Within PBEsol on HSE06 geometries, a vacancy on the indium sublattice in cubic In₂O₃ (charge +2, spin 3/2, on the In site with 6 O at a mean 2.19 Å, about C2 symmetry, nucleus: In with 6 O at 2.12 to 2.47 Å, 4.16 Å from the atom with the most spin, mean of 2 alike) (remark: a lower, rearranged state exists; the state is in doubt; the ground state is unsure; not a gapped ground state in this method; the isotropic part lacks core polarization) is found to have an A_iso(¹¹⁵In) of -15.3 MHz and a ¹¹⁵In dipolar hyperfine coupling T (A∥ = A_iso + 2T) of 0.42 MHz. Within transition-state theory on r2SCAN+rVV10, the reaction Cl* + SiH3Me → H* + SiH2MeCl (SiH3Me = methylsilane) on Si(100)-(2×1), with one Cl on each dimer atom (1.18 nm² cell, gas at 10 Pa) (remark: this method missed its lab check on sticking probabilities) is found to have an activation energy for reaction out of the adsorbed state from the Arrhenius equation at 250 °C of 1.46 eV, a log10 of the frequency factor for reaction of the adsorbed molecule in s⁻¹ at 250 °C of 10.9, a log10 of the first-order rate constant for reaction of the adsorbed species, in s⁻¹, at 250 °C of -3.2, a log10(k_rev/s⁻¹) at 250 °C of -0.7 and a log10 of the reactive sticking coefficient at 250 °C of -16.8.